LAK on r²SCAN geometries run on amorphous InGaZnO4 quenched at 270 K/ps, Ga atom (neighbours O at 1.78, 1.84, 1.92 and 1.93 Å; nearest metal Ga at 2.73 Å; 2.01 Å from the defect) at an O vacancy (charge +2; the missing O was bonded to 1 Ga and 2 Zn; nearest metals Ga at 2.0 Å, Ga at 3.0 Å, Zn at 3.0 Å, Zn at 3.0 Å and Ga at 3.1 Å) (remark: such values missed their lab check; a learned potential made the glass; includes a lasting rearrangement of the glass) finished: nuclear quadrupole coupling constant C_Q of ⁷¹Ga = 27.2 MHz, electric field gradient asymmetry parameter = 0.68